Calculated properties

PbCdS2 (space group Amm2)
functional: rev-vdW-DF2
mean atomic volume: 24 Å³ per atom

RbK₃SeTe₄ (space group #44)
functional: DFT-PBE
mass density: 3.367 g/cm3
average nearest-neighbour interatomic distance: 3.084 Å
length of lattice vector a: 10.30 Å
cell length b: 10.37 Å
c: 14.63 Å

NaI (sodium iodide) (space group #225), (110) biaxial strain, ε = +2.4%
functional: HSE06@PBE
calculated minimum vertical band gap: 4.457 eV
measured: unstrained NaI (Fm-3m): band gap = 5.89 eV

GaIn₃O₆ (space group #146), (0001) biaxial strain, ε = -1.5%
functional: DFT-PBEsol
calculated energy band gap: 1.5 eV

MgCd2HgSe4 (space group Pmm2), +1.5% uniaxial strain along [010]
functional: GLLB-SC
m_e*: 0.11 mₑ

Mo₃TaAs₄ (space group #187)
functional: SevenNet-l3i5 (machine-learned potential)
energy relative to the Pmm2 ordering: 7.706 meV/atom

InGaAsSb (space group #12)
functional: SCAN
DOS near E_F (about ±0.2 eV): 0.362 states/eV per atom

MoTeO6 (space group Pmn21), +1% biaxial strain in the (010) plane
functional: rev-vdW-DF2
mean atomic volume: 12 Å³ per atom

Zn₂Mg₂STe₃ (space group #25)
functional: DFT-r2SCAN
calculated minimum vertical band gap: 1.694 eV

VSe2, sheet, on the lattice of NbSe2
functional: DFT-PBE
electron affinity χ: 5.3 eV

VHfO₄ (space group #115)
functional: SevenNet-l3i5 (machine-learned potential)
frequency of the lowest Γ-point optical mode (negative values denote imaginary frequencies): -61.87 cm⁻¹

SnGe₃O₈ (space group #12), (001) biaxial strain, ε = +1%
functional: rigid-ion Morse (force field)
elastic strain energy: 2.831 meV/atom
direction-averaged in-plane stress σ_ip (positive for tension): 4.504 GPa